Computed values

According to CCSD(T)//ωB97X-D3(BJ), free-electron attachment to gas-phase Pt(OAc) producing the atomic platinum anion and neutral OAc (remark: not checked against measurements) has an E_th (thermochemical, 0 K) of 0.93 eV.
According to r2SCAN+rVV10, Mg-Ta co-doped h-BN-like AlN (16.7% Mg, 8.33% Ta of cation sites), constrained to be planar (Al₃₆Mg₈Ta₄N₄₈ SQS supercell, one configuration, coherent with wurtzite (0001) at +2% biaxial strain) has a volume per cation site of 19.75 Å³, a lattice parameter ratio c/a of 1.337 and a σ_in-plane, mean (+ tensile, − compressive) of -18.0 GPa.
According to HSE06 (relaxed in HSE06), V_O filled by one H in low-density amorphous InGaZnO₄ (mass density 4.75 g/cm³) (avg. over sites) (remark: a learned potential made the glass; not checked against measurements) has an energy change per H on filling the vacancy from H₂ gas (negative if energy is released), charge state 0 when empty and +1 when filled, E_F = E_C of 0.01 eV and an energy change per H on filling the vacancy from H₂ gas (negative if energy is released), charge state +2 when empty and +1 when filled, E_F = E_C of -1.02 eV.
At the ωB97M-V//ωB97X-D3(BJ) level, gaseous CrCl (name: chromium monochloride) (remark: a ground state's spin is unsure) shows an energy change of the anion on relaxation from the neutral geometry of -0.10 eV.
At the r2SCAN+rVV10 level, a bilayer of α-In2Se3-type Ga2Se3 (fourfold side up) on α-In2Se3-type Ga2Se3 (fourfold side down) with its upper layer shifted 1/6 of the cell's long diagonal from AbBcA AbCcA stacking (sites lettered from the bottom, anions in capitals, AbBcA BcAaB is at 1/3) (remark: not checked against measurements) shows an energy relative to AbBcA BcAaB stacking of 43.52 meV per unit cell and a vertical separation between the closest atomic planes of neighboring layers of 3.435 Å.
According to r2SCAN meta-GGA, Mg on In's site next to a vacancy of O in bixbyite In2O3 in Ia-3 (charge +1, on the In site with 6 O at 2.13 to 2.23 Å) (remark: such values missed their lab check) has an O 1s initial-state CLS (binding-energy scale, perfect-crystal reference) of one atom at a distance of 3.6 Å from the defect centre of 0.79 eV, an O 1s initial-state CLS (binding-energy scale, perfect-crystal reference) of one atom at a distance of 3.7 Å from the defect centre of 0.50 eV, an O 1s initial-state CLS (binding-energy scale, perfect-crystal reference) of one atom at a distance of 3.8 Å from the defect centre of 0.89 eV and an O 1s initial-state CLS (binding-energy scale, perfect-crystal reference) of one atom at a distance of 5.2 Å from the defect centre of 0.55 eV.
At the ωB97M-V//ωB97X-D3(BJ) level, the gas-phase dissociative ionization e⁻ + OsOCl3 → OsCl3⁺ + O + 2 e⁻ (remark: not checked against measurements) shows an E_th (thermochemical, 0 K) of 13.84 eV.
At the r2SCAN+rVV10 level, atomic H adsorbed on fluorinated anatase TiO2(101), with 5.2 terminal F and 5.2 bridging F per nm² (0.86 adsorbates per nm²) (remark: not checked against measurements; a self-trapped state could be lower; the gap nearly closes, so it's sensitive to the cell and method) shows an adsorption energy (negative if bound) of -2.23 eV and a ΔE_ads relative to ½ H₂(g) of 0.11 eV.
According to r2SCAN-D4//ωB97X-D3(BJ), the reactant complex of the gas-phase ligand exchange CuCl + Si2H6 → CuH + SiH3SiH2Cl (singlet) (remark: not checked against measurements) has an enthalpy minus the summed enthalpies of the isolated reactants, all at 298 K of -141.1 kJ mol⁻¹.
At the r2SCAN+rVV10 level, polar orthorhombic HfO₂ (space group Pca2_1) with 6.25% of the cations replaced by Nb and 3.12% of the anions replaced by N (at zero stress, one Hf₃₀Nb₂O₆₂N₂ SQS realization, spatially uniform switching, roles of polar and spacer layers exchanged) (remark: this method missed its lab check; real films switch at far lower fields) shows a forward intrinsic coercive field (maximum-slope estimate from the switching path) of 14.3 MV/cm and an E_c,int from the path's maximum slope, backward direction of 15.0 MV/cm.
According to RPBE + dilute-defect thermodynamics, V_Si in TiSi₂ (titanium disilicide) in Cmcm, no. 63 (Wyckoff site with 4 equivalent positions per conventional cell, point symmetry m2m, lowest such form identified) (remark: the same calculation in r2SCAN missed its lab check on diffusion in compounds) has an effective formation energy at 300 °C in the stoichiometric crystal of 0.81 eV, an effective defect formation energy E_f,eff from the local Arrhenius slope of concentration at 300 °C, off-stoichiometric with 0.2 at.% excess Si of 1.21 eV and an effective defect formation energy E_f,eff from the local Arrhenius slope of concentration at 300 °C, off-stoichiometric with 0.2 at.% excess Ti of 0.05 eV.
According to r2SCAN ΔSCF on r2SCAN+rVV10 geometries, a Pd atom (bonded to 4 O) of gaseous bis(acetylacetonato)palladium (Pd(acac)2) (free gas-phase molecule) (remark: its lab check passed, but lacked some of these elements; less sure for a transition metal in a compound) has a core-level Pd 3d5/2 binding-energy shift (relative to Pd bonded to 8 C in gaseous PdCp(allyl)) of 0.06 eV, an initial-state part of the Pd 3d5/2 shift (relative to Pd bonded to 8 C in gaseous PdCp(allyl)) of 0.19 eV and a final-state (screening) part of the Pd 3d5/2 shift (relative to Pd bonded to 8 C in gaseous PdCp(allyl)) of -0.13 eV.
According to B3LYP-D4/C-PCM with no outer waters, aqueous [Zr(H3SiO4)(OH)4(H2O)]⁻ (distorted octahedral, singlet, ligand bound by 1 O, protonated at O ×3; ligand, in any protonation state: silicate) has an oxygen–hydrogen bond length for the most positive hydrogen of 0.971 Å, a zero point energy E_ZP of 317.4 kJ mol⁻¹ and a number of atoms directly bonded to the zirconium atom of 6.
At the ωB97M-V//ωB97X-D3(BJ) level, anion fragmentation (Sn(GeH₃)Cl₃⁻ → SnCl₃ + GeH₃⁻, gas phase) (remark: not checked against measurements) shows a D(0 K) of 2.85 eV.
At the HSE06 hybrid DFT level, interstitial H near the interface of nitrided SiO2 on 4H-SiC(11-20) (depth of 1.5 Å in amorphous SiO₂ from interface 2, 1 N neighbor(s) in charge state +1, 1 Si neighbor(s) in charge state -1) (remark: one site in one model; the defect moves or rebonds away from this site; this method missed its lab check) shows an isotropic part of the 29Si hyperfine tensor at the atom with the largest spin, charge state 0 of -729.1 MHz.
At the DFT (PBEsol) level, interstitial P in 4H-SiC in P63mc (4H polytype, charge +1) (remark: from a small supercell, whose images affect the defect strongly) shows a shortest P–C interatomic distance of 1.76 Å, a k_stretch(P–C) for the nearest C of 17.7 eV/Å², a P–C distance to the 2nd nearest C atom of 1.83 Å, a P–C stretching force constant for the 2nd nearest C atom of 12.5 eV/Å², a shortest P–Si interatomic distance of 2.03 Å and a k_stretch(P–Si) for the nearest Si of 25.0 eV/Å².